Computed values

Formula	Symmetry	System	Functional	Remark	Result
Fe4AsP	P4mm	-	PBE	not the ground state; doubtful: the average over energy may be far from the value at the Fermi level itself, and can even change the other way	spin polarization near the Fermi level -55.88 %
zinc-blende GaBi	F-43m	neutral Cu interstitial, 32-atom cell	PBE+D3	-	density of states N(E) averaged over approximately EF ± 0.4 eV 0.154 states/eV per atom
HfZrSi2O8	Pm	-	PBE	-	average bond length from Si to its 5 closest atoms 1.750 Å
MgMnZn2Cl8	-	two-dimensional (2D) nanosheet	PBEsol	-	net magnetic moment μ 0.42 Bohr magnetons per atom